We ran r²SCAN+rVV10 on the reaction H2S(g) → SH* + H* (dissociative adsorption; SH goes to the In atom and H to the P atom) at two top atoms that face each other across a trough (bare In and bare P) on clean InP(110) slab (A_cell = 1.47 nm²) (remark: charges from the smooth valence density) and found that its total atomic charge from Bader analysis of the atoms that came from the gas, at the TS is -0.21 e and its total atomic charge from Bader analysis of the atoms that came from the gas, products adsorbed is -0.89 e.